Computed values

1. wurtzite aluminum nitride, (Si(Al) + Ga(Al)) complex, charge -1, Cs symmetry, local vibrational mode: the only one, mainly a stretch of N-Si: r²SCAN Δω_harm (²⁸Si→³⁰Si at defect Si) -6.6 1/cm, isotopic shift in harmonic frequency on replacing ¹⁴N with ¹⁵N at a site 1.68 Å from the defect's Si -23.1 1/cm
2. magnesium aluminate spinel (Fd-3m), Siᵢ: r2SCAN with HSE06 band edges (remark: a lower state may be missing; a charge may not be stable; the host's gap may be too narrow) E(-1/0) - E_VBM 6.13 eV, E_CBM - E(-1/0) 1.05 eV, E(-2/-1) - E_VBM 6.32 eV, E_CBM - E(-2/-1) 0.86 eV
3. BCl3 adsorbed on GaAs(110), with one OH on each top Ga and one H on each top As, coverage 0.74 per nm², intact: rev-vdW-DF2//r2SCAN+rVV10 (remark: not checked against measurements; the surface is metastable, as it has a lower form; at best metastable, as a reacted form is lower in r2SCAN+rVV10) Ead (negative values indicate attraction to the surface) -1.64 eV
4. Ge dangling bond backed by two Si and one Ge near the interface of SiO₂ on relaxed Si₀.₅Ge₀.₅(001), 1.4 Å into the Si0.5Ge0.5 from interface 1, total charge 0, reaction: Ge• + H2O → Ge-OH + H: r2SCAN + transition-state theory with a kT/h prefactor (remark: one path at one site in one model; the released atom ends up bonded, not free; more than one step, with one saddle converged; not checked against measurements) log10 kf (kf in s⁻¹, ZPE-corrected) at 125 °C -4.1, log10 kf (kf in s⁻¹, ZPE-corrected) at 400 °C 3.1, log10(k_rev/s⁻¹) with zero-point energy correction at 125 °C 3.6, log10(k_rev/s⁻¹) with zero-point energy correction at 400 °C 7.6
5. rutile TiO2 (P42/mnm), Fe on Ti's site, net spin 3 μB at charge +1 and 4 μB at charge 0: HISS (remark: one charge is never the lowest (negative U); the spin is unsure; depends on the cell's size; such values missed their lab check) vertical emission energy for radiative electron capture at charge state +1 2.33 eV
6. a shorted capacitor of polar (Pca21) ZrO2 (001) between Ti-ended TiN(111) electrodes, 8 cation planes thick, rock-salt TiN strained to fit the film, abrupt single-domain model, polarization counted from cubic fluorite, with 1/2 O added and 1/2 H added for each outermost cation at its top interface, polarized toward the top interface: LDA on r2SCAN+rVV10 geometries (remark: not checked against measurements) through-thickness electric field in the film (positive along P, negative against it) -0.7 MV/cm
7. GaN(0001), with H on three in four of the top Ga atoms, recoil ejection of N from the surface, N knocked outward at 0° to the surface normal, starting 2.31 Å below the highest atom, 4 N-Ga bonds to the substrate, 1.05 nm² supercell at 0 K: RPBE on r2SCAN geometries (remark: not checked against measurements) neutral N removal energy at frozen geometry 7.63 eV
8. SiO₂(101) surface (α-cristobalite) bearing 4.9 OH/nm² as single silanols, reaction O-Ni(C5H5)* + NH3 → O-Ni(NH2)* + CpH (co-reactant's ligand exchange; following O-H* + NiCp2 → O-Ni(C5H5)* + CpH; the grafted Ni is bonded to one O of the surface), 1.63 nm² simulation cell: transition-state theory on HSE06-D3(BJ)//r2SCAN+rVV10 (remark: r2SCAN+rVV10 missed its lab check on barriers; the products lie above the transition state) log₁₀ of the first-order rate constant for reaction from the adsorbed state, in s⁻¹, at 400 °C -2.1